At the rVV10 level, As substituting for Se (site 2 of 5) in Zr2Sn2S3Se5 in P3m1 (1 in 20) shows a ΔE_sub of 1.86 eV.
According to HSE06, arsenic on the selenium site in Au1 S2 Sc1 Se1 Sn1 in Cmcm (1 in 6) has a ΔE_sub of 1.65 eV.
According to r²SCAN, tungsten on the niobium site in Ca1 Nb2 Ru3 in P4/mmm (1 in 8) has a ΔE_sub of 1.27 eV.
According to r2SCAN+SOC, hafnium on the tantalum site (site 1 of 2) in C4 Mo1 Ta2 W1 in P3m1 (1 in 8) has a ΔE_sub of 0.57 eV.
At the AM05 level, silver on the cadmium site (site 3 of 5) in Cd5 S5 Te1 Zn1 in P3m1 (1 in 20) (remark: doubtful: it includes the strain energy of another functional's geometry) shows a ΔE_sub of 1.42 eV.
According to optB88-vdW, As substituting for Te in Nb2Se3Te in P-6m2 (1 in 6) (remark: doubtful: it includes the strain energy of another functional's geometry) has a ΔE_sub of 0.59 eV.
According to r²SCAN, magnesium on the silver site in Ag1 Ge1 O5 Ta1 in C2/c (1 in 4) has a ΔE_sub of -2.60 eV.
According to SOGGA, germanium on the silicon site (site 1 of 3) in Nb1 Si6 Ti5 in Immm (1 in 12) (remark: doubtful: it includes the strain energy of another functional's geometry) has a ΔE_sub of 0.31 eV.
According to PET-OMat-S (machine-learned potential), nickel on the gold site in Ag1 Au1 Hf1 in P4/nmm (1 in 8) has a ΔE_sub of 0.58 eV.
At the HSE06 level, zinc on the indium site in Au2 In3 Pt1 Sc3 in P31m (1 in 9) shows a ΔE_sub of 0.45 eV.
At the PBEsol level, iridium on the cobalt site in Al1 Co2 Si2 in P-3m1 (1 in 18) shows a ΔE_sub of 0.27 eV.
At the HSE06 level, tungsten on the iridium site in A15 Cr3Ir (1 in 8) shows a ΔE_sub of 0.56 eV.
At the BLYP level, tellurium on the hafnium site in vacancy-ordered double perovskite Rb2HfCl6 (1 in 4) (remark: doubtful: it includes the strain energy of another functional's geometry) shows a ΔE_sub of 7.45 eV.
According to r2SCAN+rVV10, Hf substituting for Zr in Zr2PdAl in P4/mmm (1 in 16) has a ΔE_sub of 0.14 eV.
According to GAM, Hf substituting for Nb (5-fold site) in gamma-Nb4N3 in I4/mmm (1 in 20) has a ΔE_sub of -1.13 eV.
According to r²SCAN, germanium on the silicon site (4-fold site) in Co3 Si7 in Im-3m (1 in 28) has a ΔE_sub of 0.40 eV.
According to PBEsol, gallium on the hafnium site in rock salt HfC in Fm-3m (1 in 16) has a ΔE_sub of 5.87 eV.
At the MS-PBEl level, In substituting for Si (4-fold site) in SnSi3CGe3 in Amm2 (1 in 12) (remark: doubtful: it includes the strain energy of another functional's geometry) shows a ΔE_sub of -0.96 eV.
At the MACE-MPA-0 (machine-learned potential) level, As substituting for Ir in L10 VIr in P4/mmm (1 in 16) shows a ΔE_sub of 0.94 eV.
At the HSE06 level, lutetium on the titanium site in rutile TiO2 in P4_2/mnm (1 in 8) (remark: doubtful: it includes the strain energy of another functional's geometry) shows a ΔE_sub of 2.62 eV.
According to r2SCAN+rVV10+SOC, carbon on the phosphorus site in Ca1 Ir1 Ni1 P2 in I-4m2 (1 in 10) (remark: doubtful: it includes the strain energy of another functional's geometry) has a ΔE_sub of 2.25 eV.
At the HSE06+D3(BJ) level, phosphorus on the antimony site (next to 3 Se and 3 Te) in Sb2 Se2 Te1 in R3m (1 in 14) (remark: doubtful: it includes the strain energy of another functional's geometry) shows a ΔE_sub of 0.90 eV.
According to HSE06, chlorine on the selenium site in Ag2 Ge1 Se4 Zn1 in I-4 (1 in 16) has a ΔE_sub of 0.26 eV.
At the optB88-vdW level, niobium on the zirconium site in Ag1 Co1 Zr4 in P4/mcc (1 in 16) (remark: doubtful: it includes the strain energy of another functional's geometry) shows a ΔE_sub of 0.47 eV.